Computed values

Task: estimate the r2SCAN result for Fe₃InSnS₂ (R-3m).
Answer: Re(ε) at 633 nm 2.4 and ε_2 at 633 nm 11

Task: estimate the r2SCAN result for Cu₂AgZn₂Al₂ (C2/m).
Answer: Re(ε) at 633 nm -21 and ε_2 at 633 nm 20

Q: What does r2SCAN give for NbRuAs (Pnma)?
A: The Re(ε) at 633 nm is 8.4 and the ε_2 at 633 nm is 29.

Task: estimate the r2SCAN result for Hf2Pt2In (P4/mbm).
Answer: Re(ε) at 633 nm 1.1 and ε_2 at 633 nm 16

Q: What does r2SCAN give for La₅Ge₃C (P6₃/mcm)?
A: The Re(ε) at 633 nm is 9.0 and the ε_2 at 633 nm is 15.

Task: estimate the r2SCAN result for La₂Ni₄SnGe₃ (P-4m2).
Answer: Re(ε) at 633 nm -0.85 and ε_2 at 633 nm 14

Q: What does r2SCAN give for LaNi₅P₃ (Cmcm)?
A: The Re(ε) at 633 nm is 0.39 and the ε_2 at 633 nm is 18.

Task: estimate the r2SCAN result for TiNb₂Zn (P4mm).
Answer: Re(ε) at 633 nm -3.2 and ε_2 at 633 nm 25